Calculated properties

Calculations on O8Sr6Zr (Fm-3m, No. 225) (+4.5% uniaxial strain along [111]) with MACE-MPA-0 (machine-learned potential) yield an energy relative to the unstrained cell of 14.12 meV/atom and a uniaxial stress, positive in tension of 5.668 GPa.
Calculations on CaInF6 (Fm-3m) with MGGAC yield a density of states within about 0.2 eV of the Fermi level of 1.757 states/eV per atom.
With HSE06+BSE, we obtain for Y6WO12 (R-3) a binding energy of the lowest direct exciton of 1.062 eV, an energy of the lowest bright exciton of 4.077 eV and a refractive index at 589 nm with excitons of 2.163.
With r2SCAN, we obtain for ordered Mg0.5Zn0.5Zr2 (P4/mmm, No. 123) a volume of 21.9 Å³/atom.